bare Mo(110), C atom (in C12H11Mo; bonded to H and 2 C, and to Mo of the surface) of reacted Mo(C6H6)2 (split into C12H11Mo (on Mo) and H (on Mo)), coverage 0.89 per nm²; PBEsol ΔSCF on r²SCAN+rVV10 geometries (remark: its lab check passed, but had no case like this; other products may be lower); core-level C 1s binding energy (from the Fermi level, calibrated to one measured line) 284.18 eV